transition-state theory on RPBE//r²SCAN+rVV10 predicts that the etch step (*Si)SiF3 → *SiF + SiF2(g) (SiF2 leaving; once the site has reacted with 2 HF) on Si(111), with one H on each top Si atom (1.15 nm² cell) (remark: r2SCAN+rVV10 missed its lab check on barriers) has a log10 of the rate constant of the barrier-crossing step at 25 °C, with k in s⁻¹ of -21.8, a log10 of the rate constant of the barrier-crossing step at 250 °C, with k in s⁻¹ of -6.6 and a log10 of the rate constant of the barrier-crossing step at 600 °C, with k in s⁻¹ of 1.5.
transition-state theory on RPBE//r²SCAN+rVV10 gives the etch step (*O)2Si(CH3)2 + HF(g) + HF(g) → (*O)SiF(CH3)2 + *OH + HF(g) (HF breaking the Si-O back bond, with a second HF as the proton's relay) on a-SiO2 with 4.1 Si-CH3 groups/nm² (Si site with initial bond lengths Si-O 1.64, 1.65 Å and Si-C 1.84, 1.85 Å, breaking the 1.65 Å bond, 1.45 nm² cell) (remark: r2SCAN+rVV10 missed its lab check on barriers; may include the release of crowding strain; one patch of a glass that a learned potential made; one site of one small amorphous model) a decadic logarithm of the barrier-crossing rate constant in s⁻¹ from the adsorbed state at 25 °C of -9.9, a decadic logarithm of the barrier-crossing rate constant in s⁻¹ from the adsorbed state at 250 °C of -0.8 and a decadic logarithm of the barrier-crossing rate constant in s⁻¹ from the adsorbed state at 600 °C of 4.0.
transition-state theory on ωB97M-V//r²SCAN+rVV10 with a CCSD(T) cluster correction gives the reaction GeCl2(g) + Cl* → GeCl3* (insertion in a surface bond) at a surface Ge atom next to Ge on Si(001)-(2×1):Cl (surface supercell of 2.36 nm²) (remark: not checked against measurements) a log k (base 10, s⁻¹) referenced to the adsorbed state, T = 800 °C of 8.0 and a log k (base 10, s⁻¹) referenced to the adsorbed state, T = 1000 °C of 8.6.
transition-state theory on HSE06-D3(BJ)//r²SCAN+rVV10 predicts that the reaction N-Hf(NEtMe)3* + NH3 → N-Hf(NH2)(NEtMe)2* + HNEtMe (co-reactant's ligand exchange; following N-H* + Hf(NEtMe)4 → N-Hf(NEtMe)3* + HNEtMe; the grafted Hf is bonded to one NH and one NH2 of the surface) on (0001) surface of β-Si3N4 covered by 6.0 NH2 and 6.0 NH per nm² (surface supercell of 1.50 nm²) (remark: r2SCAN+rVV10 missed its lab check on barriers) has a log k (base 10, s⁻¹) referenced to the adsorbed state, T = 300 °C of 5.3 and a log k (base 10, s⁻¹) referenced to the adsorbed state, T = 400 °C of 6.5.